First-principles data

DFT-HSE06 predicts that a (10-10) slab of SnRh2Ba (P63/mmc) (7.9 Å film) has a work function of 3.01 eV.
DFT-HSE06 predicts that a (100) slab of Pd7Pt3 (C2/m) (20.6 Å film) has a work function of 5.06 eV.
r2SCAN+SOC predicts that the (110) surface of Au4Si (C2221) (14.0 Å film) has a work function of 5.04 eV.
MGGAC gives the (001) surface of Ba2TaO4 (I4/mmm) (6.6 Å film) (remark: doubtful) a work function of 2.68 eV.
HSEsol+SOC predicts that the (110) surface of TaCu2Zn3 (P4/mmm) (6.0 Å film) has a work function of 4.47 eV.
DFT-HSE06 gives the (100) surface of TaAu5 (C2/m) (6.0 Å film) a work function of 4.30 eV.
r2SCAN+rVV10 predicts that a (110) slab of AlGa2Co3 (P4/mmm) (8.0 Å film) has a work function of 5.01 eV.
DFT-HSE06 gives a (100) slab of Co2Rh (P4/nmm) (10.3 Å film) (remark: doubtful) a work function of 4.35 eV.
DFT-PBEsol gives a (001) slab of ZrCaP (P4/nmm) (7.7 Å film) (remark: doubtful) a work function of 2.14 eV.
DFT-r2SCAN predicts that a (10-10)-cut slab of GaPt2Y (about 11 Å thick (on the ordered crystal's own axes), with Ni for the outermost Pt) has a work function of 3.37 eV.
DFT-PBEsol predicts that the (101) surface of Zr5Fe4Co (P4/mmm) (9.2 Å film) has a work function of 3.86 eV.
DFT-PBEsol predicts that the (110) surface of Mg2ScPd (F-43m) (7.1 Å film) has a work function of 3.78 eV.
DFT-HSE06 gives the (100) surface of Fe5B2 (Cmmm) (7.2 Å film) a work function of 4.01 eV.
DFT-HSE06 gives the (001) surface of Ta2Pt4Ni3 (C2/m) (15.1 Å film) a work function of 4.68 eV.
DFT-r2SCAN gives a (100) slab of Cu2MnMgS4 (I-42m) (5.3 Å film) a work function of 5.42 eV.
vdW-DF-cx gives a (010) slab of Co2Fe3Mn (Cmmm) (11.9 Å film) a work function of 4.57 eV.
DFT-HSE06 predicts that a (100) slab of Sc5SiSe4 (I4/m) (12.8 Å film) has a work function of 2.89 eV.
DFT-HSE06 gives a (110) slab of NiHf4Ge4 (C2/m) (6.9 Å film) a work function of 4.49 eV.
r2SCAN+D3(BJ) predicts that a 2D sheet of MoWTe4 (Pmn21) (2 layers) has a work function of 4.66 eV.
DFT-r2SCAN predicts that a (11-20) slab of SnCu2P2 (P-3m1) (7.6 Å film) has a work function of 4.64 eV.
DFT-HSE06 predicts that the (110) surface of MoPt5Cu4 (P4/mmm) (3.9 Å film) has a work function of 5.13 eV.
HSE03 gives a (11-20) slab of V2NbC2 (R-3m) (10.5 Å film) a work function of 3.58 eV.
HSEsol gives a sheet of Hf2TiTe6 (remark: doubtful) a work function of 4.91 eV.
DFT-PBEsol predicts that the (10-10) surface of Au7In6Sb2 (P-3m1) (7.9 Å film) has a work function of 4.49 eV.